We ran r²SCAN + SOC on NaAs [P2_12_12_1] and found that its energy separation of the spin-split valence bands is 8 meV, its conduction-band spin splitting is 6 meV and its spin-splitting coefficient αCB is 0.15 eV Å.